Computed values

1. reaction Al(EtCp)I2* → Al(EtCp)I* + I* on Al/Ir-terminated IrAl(110): rev-vdW-DF2 (remark: DFT didn't follow the whole path) Al-I separation at the saddle point for the dissociating bond 2.87 Å, rigid-slab imaginary frequency at the first-order saddle point, given as a positive number 16 1/cm, q_Bader(ads) at the TS -0.06 e, ΔZPE‡ (forward) -0.01 eV
2. surface decomposition of AlI3* to AlI2* + I* on the Al termination of NiAl(100): rev-vdW-DF2 (remark: it probably has a faster way to split) Al-I separation at the saddle point for the dissociating bond 3.27 Å, rigid-slab imaginary frequency at the first-order saddle point, given as a positive number 12 1/cm, q_Bader(ads) at the TS -1.46 e, ΔZPE‡ (forward) 0.00 eV
3. Al3Ti(110) surface reaction AlI3* → AlI2* + I* (Al-terminated slab, 17.1 at./nm² of preadsorbed Al), surface cell area 1.4 nm²: rev-vdW-DF2 Al-I separation at the saddle point for the dissociating bond 3.17 Å, rigid-slab imaginary frequency at the first-order saddle point, given as a positive number 18 1/cm, q_Bader(ads) at the TS -1.09 e, ΔZPE‡ (forward) -0.02 eV